Compound; Theory; Remark; Exchange rate per path with a surface atom at 25 °C [s⁻¹]; Exchange rate per path with a surface atom at 100 °C [s⁻¹]; Exchange rate per path with a surface atom at 250 °C [s⁻¹]; Exchange rate per path with a surface atom at 400 °C [s⁻¹]
single Cu adatom on Cu(100) with 25% of the surface-layer atoms replaced by Sn; transition-state theory on r2SCAN+rVV10; "not checked against measurements; the adatom is partly embedded, or the surface buckles under it; the added element's arrangement is assumed; the prefactor is assumed, and may be tenfold off"; 3.2e+06; 5.8e+07; 1.6e+09; 1e+10
lone Zn ad-atom on Al(110); transition-state theory on PBEsol with r2SCAN+rVV10's prefactor; "the same calculation in r2SCAN+rVV10 missed its lab check on barriers; the prefactor is assumed, and may be tenfold off"; 530000; 1.2e+07; 4.5e+08; 3.3e+09